[r2SCAN+rVV10] orthorhombic Ba2GeN (Pnma): principal EFG component Vzz at the Ge site = -5.75 ×10²¹ V/m², η of the EFG at Ge = 0.88, size of the Ge NMR quadrupolar coupling CQ = 27.2 MHz, highest Ge NQR frequency = 4.24 MHz, principal EFG component Vzz at the N site = 2.59 ×10²¹ V/m², η of the EFG at N = 0.49